{"formula": "Ir₇Ga", "sg": "No. 225", "case": "neutral antisite Ir on the Ga sublattice, 32-atom cell, Ga-rich", "xc": "SevenNet-0 (machine-learned potential)", "defect formation energy [eV]": 0.90}
{"formula": "Mg3Rh2PdIn3", "sg": "P-62m", "case": "neutral Pd-on-In antisite, 27-atom cell, from the pure elements", "xc": "HSE06", "remark": "doubtful: it includes the strain energy of another functional's geometry", "defect formation energy [eV]": -0.04}
{"formula": "InAl5P6", "sg": "C222", "case": "neutral Cu interstitial, 24-atom cell, from the pure elements", "xc": "PET-OMat-S (machine-learned potential)", "defect formation energy [eV]": 1.26}
{"formula": "Y₃Sc₄InN₈", "sg": "No. 115", "case": "neutral N-site vacancy (site 4 of 4), 32-atom cell, from the pure elements", "xc": "MACE-MPA-0 (machine-learned potential)", "defect formation energy [eV]": 2.34}
{"formula": "MoVTe₄", "sg": "No. 164", "case": "neutral Te-site vacancy (site 2 of 4), 36-atom cell, from the pure elements", "xc": "rVV10", "defect formation energy [eV]": 0.77}
{"formula": "Ta2NbWS8", "sg": "P3m1", "case": "neutral Nb vacancy, 48-atom cell, from the pure elements", "xc": "BEEF-vdW", "remark": "doubtful: it includes the strain energy of another functional's geometry", "defect formation energy [eV]": 5.40}
{"formula": "AcScO₃", "sg": "No. 74", "case": "neutral O-site vacancy (4-fold site), 30-atom cell, from the pure elements", "xc": "HSE06", "defect formation energy [eV]": 6.54}
{"formula": "Cd₂HgS₂Te", "sg": "No. 44", "case": "neutral Cd-site vacancy, 30-atom cell, from the pure elements", "xc": "PBEsol", "defect formation energy [eV]": 2.79}
{"formula": "Mg₂SiTe₄", "sg": "No. 121", "case": "neutral Mg-site vacancy, 56-atom cell, from the pure elements", "xc": "LDA", "remark": "doubtful: it includes the strain energy of another functional's geometry", "defect formation energy [eV]": 3.64}
{"formula": "In₃Au₃PdSn₂", "sg": "No. 156", "case": "neutral In-site vacancy (4-fold site), 36-atom cell, from the pure elements", "xc": "PBEsol", "remark": "doubtful: a reported test of magnetic order or of stability may not show what is said of it", "defect formation energy [eV]": 0.83}
{"formula": "GeBi4S7", "sg": "Cm", "case": "neutral Ge-on-S antisite (site 5 of 7), 36-atom cell, from the pure elements", "xc": "HSE06", "remark": "doubtful: it includes the strain energy of another functional's geometry", "defect formation energy [eV]": 2.55}
{"formula": "hexagonal VB₂", "case": "neutral interstitial N, 24-atom cell, B-rich", "xc": "PET-OMat-S (machine-learned potential)", "defect formation energy [eV]": 4.81}
{"formula": "Sr₃Ag₂Fe₂O₅S₂", "sg": "No. 139", "case": "neutral O-site vacancy (site 2 of 2), 28-atom cell, from the pure elements", "xc": "WC", "remark": "not the ground state; doubtful: it includes the strain energy of another functional's geometry", "defect formation energy [eV]": 3.79}
{"formula": "ZnInGaSe₃Te", "sg": "No. 1", "case": "neutral interstitial Zn, 35-atom cell, from the pure elements", "xc": "PBEsol", "defect formation energy [eV]": 1.55}
{"formula": "LaHfCo₁₀", "sg": "No. 47", "case": "neutral interstitial La, 24-atom cell, from the pure elements", "xc": "PBEsol", "defect formation energy [eV]": 3.62}
{"formula": "Sr₂OPo", "sg": "No. 129", "case": "neutral O-site vacancy, 32-atom cell, from the pure elements", "xc": "r²SCAN", "defect formation energy [eV]": 6.53}
{"formula": "Ba2ScFeO6", "sg": "Fm-3m", "case": "neutral O interstitial, 40-atom cell, from the pure elements", "xc": "r2SCAN+rVV10", "remark": "not the ground state", "defect formation energy [eV]": 1.95}
{"formula": "Ba₄BiI₅", "sg": "No. 71", "case": "neutral Ba-site vacancy (7-fold site), 30-atom cell, from the pure elements", "xc": "r²SCAN", "defect formation energy [eV]": 4.43}
{"formula": "Ti₆CoS₂", "sg": "No. 157", "case": "neutral S-site vacancy, 27-atom cell, from the pure elements", "xc": "LDA", "remark": "doubtful: it includes the strain energy of another functional's geometry", "defect formation energy [eV]": 5.33}
{"formula": "Fe₃Pt₄PdNi₄", "sg": "No. 6", "case": "neutral antisite Pt on the Fe sublattice (next to 5 Ni and 7 Pt), 24-atom cell, from the pure elements", "xc": "PBEsol", "defect formation energy [eV]": 0.45}
{"formula": "GaAlSSe2", "sg": "Cc", "case": "neutral Al-on-Ga antisite, 30-atom cell, from the pure elements", "xc": "r²SCAN", "defect formation energy [eV]": -0.86}
{"formula": "ScZr₄Se₈", "sg": "No. 166", "case": "neutral interstitial Sc, 26-atom cell, from the pure elements", "xc": "PBEsol", "defect formation energy [eV]": -1.98}
{"formula": "MgSn4Te5", "sg": "C2/m", "case": "neutral Te vacancy (site 2 of 3), 30-atom cell, from the pure elements", "xc": "r2SCAN+rVV10+SOC", "remark": "doubtful: it includes the strain energy of another functional's geometry", "defect formation energy [eV]": 2.22}
{"formula": "InGaN2", "sg": "Cc", "case": "neutral Cu interstitial, 32-atom cell, from the pure elements", "xc": "HSE06", "remark": "doubtful: it includes the strain energy of another functional's geometry", "defect formation energy [eV]": 4.20}
{"formula": "BaRh₃Ge₂", "sg": "No. 74", "case": "neutral Rh-site vacancy (site 1 of 2), 36-atom cell, from the pure elements", "xc": "r²SCAN", "remark": "doubtful", "defect formation energy [eV]": 1.24}
{"formula": "Y3NO3", "sg": "R-3m", "case": "neutral O vacancy, 28-atom cell, from the pure elements", "xc": "HSE06", "remark": "doubtful: it includes the strain energy of another functional's geometry", "defect formation energy [eV]": 6.76}
{"formula": "Ti₈N₃O", "sg": "No. 12", "case": "neutral interstitial N, 36-atom cell, from the pure elements", "xc": "PBEsol", "defect formation energy [eV]": -3.72}
{"formula": "AlNbCN", "sg": "No. 156", "case": "neutral Nb-site vacancy (next to 4 C), 36-atom cell, from the pure elements", "xc": "HSE06", "remark": "doubtful: it includes the strain energy of another functional's geometry", "defect formation energy [eV]": 6.70}
{"formula": "HfWN", "sg": "No. 156", "case": "neutral antisite W on the Hf sublattice, 27-atom cell, from the pure elements", "xc": "SevenNet-l3i5 (machine-learned potential)", "defect formation energy [eV]": 1.05}
{"formula": "Mg₃RuRh₂Sn₃", "sg": "No. 189", "case": "neutral antisite Sn on the Mg sublattice, 27-atom cell, from the pure elements", "xc": "r2SCAN+SOC", "remark": "doubtful: it includes the strain energy of another functional's geometry", "defect formation energy [eV]": 0.39}
{"formula": "TlCr5Se8", "sg": "C2/m", "case": "neutral Se vacancy (site 4 of 4), 28-atom cell, from the pure elements", "xc": "r2SCAN+rVV10", "remark": "doubtful: it includes the strain energy of another functional's geometry", "defect formation energy [eV]": 2.57}
{"formula": "Ag₂In", "sg": "No. 187", "case": "neutral In-site vacancy (site 3 of 3), 48-atom cell, Ag-rich", "xc": "HSE06", "remark": "doubtful: it includes the strain energy of another functional's geometry", "defect formation energy [eV]": 0.37}